formula, space group, theory, K0 [GPa]
cubic double perovskite strontium magnesium tungstate, -, r2SCAN meta-GGA, 146
chalcopyrite silver aluminum selenide, -, r2SCAN+rVV10, 62
orthorhombic perovskite potassium calcium chloride, -, r2SCAN+rVV10, 27
rhombohedral Sc1 Te2 Tl1, "R-3m, #166", r2SCAN meta-GGA, 37
orthorhombic Al1 Fe1 Nb1, "Amm2, #38", r2SCAN meta-GGA, 160
rhombohedral P1 Sc2 Sn1, "R-3m, #166", r2SCAN meta-GGA, 81
Rb2Sn3O7, P-1, r2SCAN meta-GGA, 65
orthorhombic B2 Ce1 Ru1, "Pnma, #62", r2SCAN meta-GGA, 190